DFT results

Calculations on NiPt5Cu4 [P4/mmm] with GGA-PBEsol yield an E_f of -0.1 eV per atom.

Calculations on Ni2RhAl5 [P2] with GGA-PBEsol yield an E_f of -0.5 eV per atom.